First-principles data

Task: estimate the ωB97X-D3(BJ) result for the reactant complex of the gas-phase ligand exchange AlCl3 + Al(CH3)3 → Al(CH3)Cl2 + Al(CH3)2Cl (singlet).
Answer: Al-Cl bond distance (bond that forms during the reaction) 5.07 Å and Al-Cl MBO (bond formed on reaction) 0.00

Task: estimate the DFT (r2SCAN) result for V_O near the a-Al$_{2}$O$_{3}$/a-InGaZnO$_{4}$ interface (within a-InGaZnO$_{4}$, 3.8 Å beyond interface 1, first shell of 3 Ga) (remark: one site in one model; shallow levels aren't counted; a nearby site is lower; a lower state of another sort isn't counted; a lower structure may be missing).
Answer: thermodynamically stable charge state for all Fermi levels in the gap of amorphous InGaZnO$_{4}$ 2 e

Task: estimate the harmonic transition-state theory on rev-vdW-DF2 result for Si$_{3}$H$_{8}$* → SiH$_{3}$SiH$_{2}$* + SiH$_{3}$* on Si-terminated RhSi(011) (MnP-type, b < a < c) (remark: this method missed its lab check on barriers; an adsorbate has partly split; it probably has a faster way to split; only an estimate, as no saddle converged).
Answer: log10 of the reverse rate constant in s⁻¹ at 300 °C, per site at unit coverages -7.2

Q: What does B2GP-PLYP-D3(BJ)//ωB97X-D3(BJ) give for the gas-phase dissociation PPhCl2 → PPhCl + Cl (remark: not checked against measurements)?
A: The bond dissociation energy D_0 is 3.29 eV.

Q: What does DFT (r2SCAN) give for an O vacancy holding one H in amorphous In-Zn oxide (In:Zn = 1:2) (charge +1, with H bonded to Zn at 1.63 Å, Zn at 1.65 Å, and 2.82 Å from the nearest O) (remark: a learned potential made the glass; this method's wavenumbers just missed their lab check)?
A: The largest harmonic wavenumber of the hydrogen vibrations is 1605 1/cm and the H Bader charge is -0.39 e.

Q: What does a mean-field microkinetic model on rev-vdW-DF2 (worse than guessing on published processes) give for three-step thermal ALD of Mo on the Mo(110) surface with sequential Mo(CH$_{2}$CHCH$_{2}$)$_{4}$, O$_{2}$ and H$_{2}$ exposures (doses: 10 Pa for 2 s then 100 Pa for 10 s then 100 Pa for 10 s, with 5 s purges) (remark: this model missed its lab check; the precursor already loosens a ligand as it lands; the model has no sink for the precursor's carbon, so any that stays limits growth; saturation is unsure, as dense layers rebuild the surface; self-limited growth; not yet steady)?
A: The net Mo loading per cycle at T = 300 °C is 0.39 atoms/nm².

Q: What does r2SCAN-D4//rev-vdW-DF2 give for solid In(CH2SiMe3)3 (CH2SiMe3 has SMILES C[Si](C)(C)[CH2-]) (crystal of discrete molecules packed in P-1, 2 f.u. in the primitive cell) (remark: the same calculation in rev-vdW-DF2 missed its lab check on differences between like compounds; melting and decomposition are ignored; this method overstates metal-organics' vapor pressures, on average over tenfold)?
A: The log10 of the vapor pressure in Pa at 25 °C is 0.1, the log10 of the vapor pressure in Pa at 50 °C is 1.6, the log10 of the vapor pressure in Pa at 100 °C is 3.8, the log10 of the vapor pressure in Pa at 150 °C is 5.5 and the sublimation temperature at 1 Torr vapor pressure is 334 K.

Q: What does transition-state theory on r2SCAN+rVV10 (no better than guessing on published processes) give for the initial uptake of MoOCl4 after the inhibitor acetic acid (100 Pa; a full layer wherever it stays) on bare TiN(100) vs. amorphous SiO$_{2}$ (4.1 OH nm⁻²) (at 10 Pa precursor) (remark: this method missed its lab check on sticking probabilities; first steps on ideal surfaces, not a film's selectivity; one patch of a glass that a learned potential made; the limits are for a further step that takes 1 s or no time; the slab has a lower form; this approach missed its lab check on selectivity; uptake on TiN(100) is rough)?
A: The lower bound on log10 of the TiN(100):SiO$_{2}$ uptake-rate ratio at 250 °C is 12.1 and the upper limit of the common logarithm of the ratio of the uptake rate on the (100) surface of TiN to that on SiO$_{2}$ at 250 °C is 19.4.